Simulation summary

crystal	space group	method	400–700 nm absorption cross section per volume of a sphere in water in the small-particle limit [μm²/μm³]	700–1350 nm absorption cross section per volume of a sphere in water in the small-particle limit [μm²/μm³]
CaNi$_{12}$P$_{6}$	R$\bar{3}$m, No. 166	r²SCAN	18	6.1
VW$_{2}$Mo	Immm, No. 71	r²SCAN	11	4.0
SrIrIn$_{2}$Ga$_{2}$	Pmma, No. 51	r²SCAN	12	3.9
Ca$_{4}$Ag$_{3}$Sn	Pmm2, No. 25	r²SCAN	37	6.5
Zr$_{5}$Ga$_{2}$Sn$_{2}$	Cmce, No. 64	r²SCAN	15	6.0
YbAu$_{2}$	I4/mmm, No. 139	r²SCAN	23	6.4
Ag$_{4}$Te$_{2}$Se	C2/m, No. 12	r²SCAN	11	3.3
TiOs$_{3}$Be$_{8}$	P3m1, No. 156	r²SCAN	11	4.4